DFT results

We ran r²SCAN ΔSCF on r²SCAN+rVV10 geometries on a surface Mo atom (bonded to H and 10 Mo, and to Si of the adsorbate; 0.1 Å above the adsorbate-free surface's top heavy atom; one of 3 alike) beside reacted SiH3(NiPr2) (split into C6H16NSi (on Mo) and H (on Mo)) on bare Mo(110) (coverage 0.89 per nm²) (remark: its lab check passed, but had no case like this; other products may be lower) and found that its Mo 3d5/2 core-electron binding energy (CEBE) from E_F on a scale anchored to one measured line is 227.66 eV, its Mo 3d5/2 BE shift from the substrate signal is -0.24 eV, its Mo 3d5/2 CLS in the initial-state approximation, relative to the substrate peak is -0.16 eV and its relaxation contribution to the Mo 3d5/2 chemical shift with respect to the substrate peak is -0.08 eV. We ran harmonic transition-state theory on rev-vdW-DF2 on the reaction MoOCl* → MoO* + Cl* on Si-terminated Mo5Si3(110) (remark: this method missed its lab check on barriers; no saddle, and the path may rise further) and found that its 200 °C forward rate constant, log10(k/s⁻¹) is 10.5, its 300 °C forward rate constant, log10(k/s⁻¹) is 10.9, its 400 °C forward rate constant, log10(k/s⁻¹) is 11.1 and its log10 of the reverse reaction rate per site in s⁻¹ at unit coverages and 300 °C is 11.3. We ran r2SCAN on hafnium incorporated on the beryllium sublattice (Hf_Be) in wurtzite BeO (charge state +2) and found that its distance of the hafnium atom from its nominal lattice position is 0.14 angstrom. When a complex of nitrogen incorporated on the oxygen sublattice and gallium incorporated on the silicon sublattice (N_O–Ga_Si) in α-quartz SiO2 (P3_221) (charge 0, spin 1, about C1 symmetry, nucleus: Ga with 3 O at 1.76 to 1.77 Å and 1 N at 2.00 Å, part of the defect, 2.0 Å from the atom with the most spin) is calculated with r²SCAN on HSE06 geometries, the C_Q(⁶⁹Ga) is 49.1 MHz and the atomic spin population (Voronoi partitioning) is -0.006 electrons. We ran r²SCAN-D4//ωB97X-D3(BJ) on CN–CN bond cleavage in gas-phase C2N2 (parent molecule: cyanogen) (remark: not checked against measurements) and found that its BDE at 0 K is 5.95 eV. We ran r²SCAN with semicore states on a Ga atom (bonded to 4 O at 1.79 to 1.98 Å) in non-crystalline Ga-Zn oxide of metal composition Ga:Zn = 5:1 (defect-free, melt-quenched sample 1) (remark: such values missed their lab check; a learned potential made the glass) and found that its ⁷¹Ga NMR quadrupolar coupling parameter C_Q is 29.0 MHz. When an isolated TiO2(101) slab of 4 cation layers cleaved from bulk anatase (I41/amd) (bare slab subjected to a biaxial strain of -2%) is calculated with one-shot HSE06 on r²SCAN+rVV10 orbitals and geometries (remark: this method missed its lab check; the k-mesh can miss a band edge), the bulk-referenced ionization potential (average of the two surfaces) is 8.34 eV. When anatase TiO2 co-doped with 1 In and 1 Ta on Ti sites per 8 formula units (stress-free P2 cell, most stable atomic arrangement found, axes from the ideal anatase lattice (a ≤ b), evaluated for a single domain at 0 K with strain clamped) is calculated with PBEsol (remark: the same calculation in r2SCAN+rVV10 missed its lab check; a very soft mode makes the permittivity uncertain along one axis; functionals disagree over twofold along one direction; functionals disagree on whether it's polar; the cell is polar, so this may be a frozen ferroelectric's response; its symmetry isn't settled), the lowest principal static dielectric constant is 21.5, the middle principal value of the diagonalised static permittivity tensor is 211 and the largest principal static dielectric constant is 258. When H2O on clean InAs(110) (molecularly adsorbed at 0.64 per nm²) is calculated with r²SCAN+rVV10, the min. d(O–In), adsorbate O to surface In is 2.38 angstrom and the largest change in O–H bond distance upon adsorption is 0.015 angstrom. When iPr-amd adsorbed on Ni/Si-terminated NiSi(111) (iPr-amd: N,N'-diisopropylacetamidinate) is calculated with RPBE//rev-vdW-DF2 (remark: the same calculation in rev-vdW-DF2 missed its lab check), the energy of formation from CH4(g), NH3(g) and H2(g) is 8.13 eV. When an O atom (bonded to 1 In, 1 Ga and 1 Zn; to 2 In and 1 Zn without the defect; 2.68 Å from the defect) at interstitial H (charge -1; as H on metal; nearest metals Zn at 1.9 Å, In at 1.9 Å, Ga at 2.6 Å, In at 2.8 Å and Zn at 2.8 Å) in amorphous In-Ga-Zn-O (In:Ga:Zn = 1:3:2) is calculated with r2SCAN (remark: not checked against measurements; a learned potential made the glass; usually not the lowest form at this charge; includes a lasting rearrangement of the glass; without the cell's charged background, about 0.2 eV higher per unit of positive charge; with the core hole its sign may differ), the O 1s BE shift (initial state only) vs. mean O BE of the defect-free film is -0.44 eV and the defect-induced initial-state shift in the O 1s binding energy of the same atom is 0.21 eV. We ran r²SCAN+rVV10 on one Kr atom on free-standing monolayer h-BN with a six-atom hole (one ring) whose 6 rim atoms each carry one H (at the top of the permeation barrier) (remark: within the noise) and found that its imaginary frequency along the reaction coordinate with the sheet fixed is 49 cm^-1. When the gas-phase reaction Al2Cl6 → 2 AlCl3 is calculated with a collision-limit estimate on PBE0-D3(BJ) (remark: not checked against measurements), the log10 of an upper bound on the high-pressure rate constant in s⁻¹ at 200 °C is 3.6, the log10 of an upper bound on the high-pressure rate constant in s⁻¹ at 300 °C is 6.2 and the log10 of an upper bound on the high-pressure rate constant in s⁻¹ at 400 °C is 8.0. When an F atom (bonded to Al of the surface; F-surface Al 1.67 Å; one of 2 alike) of reacted NF3 (split into N (on N) and 3 × F (on Al)) on pristine AlN(10-10) (coverage = 1.08/nm2) is calculated with HSE06 ΔSCF on r²SCAN+rVV10 geometries (remark: its lab check passed, but had no case like this; other products may be lower), the F 1s XPS binding energy referred to the vacuum level of the surface before adsorption and calibrated to a single measured peak is 688.85 eV. When RhCl adsorbed on Rh(111) with an Si precoverage of 15.9 nm⁻² (slab area 1.01 × 10⁻¹⁴ cm² per cell) is calculated with r²SCAN+rVV10//rev-vdW-DF2 (remark: the same calculation in rev-vdW-DF2 missed its lab check on clean surfaces; the slab's lower magnetic state isn't used), the formation energy relative to Rh(s), HCl(g) and H2(g) is -1.68 eV and the weakening of adsorption relative to the clean surface (positive if weaker) is -1.79 eV. We ran RPBE on interstitial H at the Al3Sc(111)/Ru(0001) coincidence interface (0.87 nm² of interface per solute atom, supercell with 3:13 surface cells, rotation angle 16.1°, in-plane strains in Ru of 2.7% and 2.7%) (remark: not checked against measurements; an idealized interface, with no sites tried inside the Ru) and found that its ΔE_seg for the preferred segregation site, vs an interstitial site in bulk Al3Sc (<0 = bound) is -0.61 eV.